{"formula": "diamond cubic Si", "sg": "Fd-3m", "case": "interstitial C next to interstitial N, charge 0, spin 1/2, about Cs symmetry, nucleus: Si with 1 C at 1.79 Å and 3 Si at 2.33 to 2.39 Å, 1.79 Å from the atom with the most spin", "xc": "HSE", "remark": "the isotropic part lacks core polarization", "isotropic hyperfine interaction with the ²⁹Si nucleus [MHz]": 31.2, "anisotropic ²⁹Si hyperfine constant b (A∥ = a + 2b) [MHz]": 0.95}